We ran ωB97M(2)//PBE0-D3(BJ) on the gas-phase reaction SiH2(NHtBu)2 + HF → SiH2F(NHtBu) + tBuNH2 (remark: not checked against measurements) and found that its enthalpy of reaction at 298 K is -87.4 kJ mol⁻¹.
We ran ωB97M-V//PBE0-D3(BJ) on the gas-phase reaction Ga(OEt)3 → GaH(OEt)2 + MeCHO (remark: not checked against measurements) and found that its enthalpy of reaction at 298 K is 99.1 kJ mol⁻¹, its reaction Gibbs free energy at 298 K and 1 bar is 43 kJ mol⁻¹, its reaction Gibbs free energy at 500 K and 1 bar is 2 kJ mol⁻¹ and its reaction Gibbs free energy at 700 K and 1 bar is -40 kJ mol⁻¹.
When the gas-phase reaction NiI2 → NiI + I is calculated with rev-vdW-DF2//PBE0-D3(BJ) (remark: not checked against measurements; spin-orbit coupling is treated only roughly), the enthalpy of reaction at 298 K is 262.5 kJ mol⁻¹.
When the gas-phase reaction SiCl3N(CH3)2 → SiCl3N(CH2)(CH3) + H is calculated with CCSD(T)//PBE0-D3(BJ) (remark: not checked against measurements), the enthalpy of reaction at 298 K is 393.1 kJ mol⁻¹.
When the gas-phase reaction Zr(NEtMe)4 → ZrH(NEtMe)3 + MeN=CHMe is calculated with ωB97M-V//PBE0-D3(BJ) (remark: not checked against measurements), the enthalpy of reaction at 298 K is 161.1 kJ mol⁻¹, the reaction Gibbs free energy at 298 K and 1 bar is 112 kJ mol⁻¹, the reaction Gibbs free energy at 500 K and 1 bar is 75 kJ mol⁻¹ and the reaction Gibbs free energy at 700 K and 1 bar is 38 kJ mol⁻¹.
We ran PBE0-D3(BJ)//ωB97X-D3(BJ) on gas-phase silyl group transfer between GaF₃ and Si₂H₆ producing Ga(SiH₃)F₂ and SiH₃F (remark: not checked against measurements) and found that its ΔH_rxn at 298 K is -89.8 kJ mol⁻¹.
We ran r²SCAN-D4//ωB97X-D3(BJ) on the gas-phase reaction Hf(CH3)2Cp2 + cyclo[CH2SiH2CH2SiH2] → Hf(CH2SiH2CH2SiH2(cyclo[CHCHCHCHCH]))(CH3)2Cp (second reactant: a molecular model of a carbosilane ring of two Si; surface modeled: a low-k organosilicate) (remark: not checked against measurements) and found that its ΔH_rxn at 298 K is 70.9 kJ mol⁻¹.
We ran r²SCAN+rVV10//PBE0-D3(BJ) on the gas-phase reaction CH2CHI → CH2CH + I and found that its enthalpy of reaction at 298 K is 254.4 kJ mol⁻¹.
When the gas-phase ligand exchange Pt(MeCp)(CH3)3 + BCl3 → Pt(MeCp)(CH3)2Cl + BCl2CH3 is calculated with PBE0-D3(BJ)//ωB97X-D3(BJ) (remark: not checked against measurements), the ΔH_rxn at 298 K is -16.4 kJ mol⁻¹.
When the gas-phase reaction SiH2(NMe2)2 → SiH(NMe2) + HNMe2 is calculated with CCSD(T)//PBE0-D3(BJ) (remark: not checked against measurements), the enthalpy of reaction at 298 K is 206.2 kJ mol⁻¹.
We ran rev-vdW-DF2//PBE0-D3(BJ) on the gas-phase reaction AlCpI2 → AlCpI + I (remark: not checked against measurements) and found that its enthalpy of reaction at 298 K is 288.2 kJ mol⁻¹.
We ran CCSD(T)//ωB97X-D3(BJ) on the gas-phase reaction In(CH₃)₃ + HI → In(CH₃)₂I + CH₄ and found that its ΔH_rxn at 298 K is -184.8 kJ mol⁻¹.
We ran CCSD(T)//PBE0-D3(BJ) on the gas-phase reaction BiH2(NEt2) → BiH + HNEt2 (remark: not checked against measurements; spin-orbit coupling is treated only roughly) and found that its enthalpy of reaction at 298 K is -24.0 kJ mol⁻¹.
When the gas-phase formation of VH(O)Cl₂ and BH₂Cl from VOCl₃ and BH₃ via ligand exchange is calculated with ωB97M-V//ωB97X-D3(BJ) (remark: not checked against measurements), the ΔH_rxn at 298 K is 20.4 kJ mol⁻¹, the reaction free energy ΔG at 100 °C and 1 bar is 9.5 kJ mol⁻¹, the reaction free energy ΔG at 200 °C and 1 bar is 6.6 kJ mol⁻¹, the reaction free energy ΔG at 300 °C and 1 bar is 3.8 kJ mol⁻¹ and the reaction free energy ΔG at 400 °C and 1 bar is 1.0 kJ mol⁻¹.
When the gas-phase reaction GeF4 + H2S → GeF3(SH) + HF is calculated with ωB97M(2)//PBE0-D3(BJ) (remark: not checked against measurements), the enthalpy of reaction at 298 K is 2.6 kJ mol⁻¹.
When the gas-phase formation of Sc(C₂H₅)Cl₂ and Zn(C₂H₅)Cl from ScCl₃ and Zn(C₂H₅)₂ via ligand exchange is calculated with PBE0-D3(BJ)//ωB97X-D3(BJ) (remark: not checked against measurements), the ΔH_rxn at 298 K is 32.7 kJ mol⁻¹.